{"formula": "a free-standing (011) film of 8 cation layers cut from polar orthorhombic (Pca21) Hf0.5Zr0.5O2", "case": "polar axis c, Hf and Zr in alternate planes, with 1 × (3 O replaced by 2 N) on each face per 37 Å² cell", "xc": "LDA on r²SCAN+rVV10 geometries", "remark": "not checked against measurements; includes the effect of the field from its faces' net charge; the bare film is only metastable", "energy change from the bare film (per 3 O replaced by 2 N, taking up NH3 and giving off H2O, negative if favorable) [eV]": 4.174}